## PbBi2Po4 (R-3m), sheet, 1 layer
LDA results
energy of cleavage: 0.39 J/m²

## trigonal AgSbGa<sub>2</sub>S<sub>5</sub> (P3m1), 2D sheet, layer number N = 1
rev-vdW-DF2 results
energy of cleavage: 0.29 J/m²

## orthorhombic HfSnS<sub>4</sub> (Pmc2<sub>1</sub>), 2D sheet, thickness of 2 layers
PET-OMAD-S+D3(BJ) (machine-learned potential) results
energy of cleavage: 0.56 J/m²

## monoclinic MoVPt<sub>2</sub>Se<sub>8</sub> (P2), 2D sheet, thickness of 2 layers
rVV10 results
energy of cleavage: 0.44 J/m²

## orthorhombic SrO<sub>4</sub>Cl<sub>2</sub> (Ccce), 2D sheet, layer number N = 1
HSE06+D3 results
energy of cleavage: 0.18 J/m²

## monoclinic tellurium trioxide (TeO<sub>3</sub>) (C2/m), 2D sheet, thickness of 2 layers
HSE06+D3 results
energy of cleavage: 0.23 J/m²

## rhombohedral Bi<sub>3</sub>Se<sub>4</sub> (R-3m), 2D sheet, layer number N = 1
r2SCAN+D3(BJ) results
energy of cleavage: 0.30 J/m²

## rhombohedral LaHCl<sub>2</sub> (R3m), 2D sheet, thickness of 3 layers
HSE06+D3 results
energy of cleavage: 0.17 J/m²